Computed values

1. LaAlO₃ (perovskite), (110) film at -2% biaxial strain, space group Imma, pseudocubic axes a ≤ b: GGA-PBEsol (remark: not checked against measurements) unit cell parameter a 3.769 Å, unit-cell edge length b 3.769 Å, cell length c 3.704 Å, V/f.u. 52.58 Å^3, average cation–anion–cation bond angle between linked octahedra 168.2 deg, greatest deviation of any interaxial angle from 90° 2.0 deg
2. (Zn, O)-codoped rock-salt GaN with 2.08% of the cations replaced by Zn and 2.08% of the anions by O, fully relaxed, single Ga₄₇ZnN₄₇O SQS: GGA-PBEsol (remark: not checked against measurements) a lattice parameter 4.222 Å